When an isolated sheet of NiO is calculated with PBEsol, the WF is 5.02 eV.

We ran LDA on an isolated sheet of GaSbSeTe₂ (remark: doubtful) and found that its WF is 5.41 eV.